Calculated properties

Compound; Symmetry; Case; Method; Remark; Initial-state S 2p core-level shift (CLS, binding-energy scale) from pristine bulk for one atom in the shell 4.3 Å from the defect center, higher in value of the shell's 2 site classes [eV]; ΔE_B(S 2p) relative to the perfect crystal (initial state, mean of 2 atoms 4.8 Å from the defect centre) [eV]; ΔE_B(S 2p) w.r.t. perfect bulk (initial-state approx., 1 atom, 5.2 Å from defect center) [eV]; ΔE_B(S 2p) w.r.t. perfect bulk (initial-state approx., 1 atom, 6.0 Å from defect center) [eV]
zinc blende ZnS; #216; v_S-v_S complex, in the q = 0 charge state; r²SCAN; such values missed their lab check, which had only other elements; 0.18; -0.07; 0.24; -0.15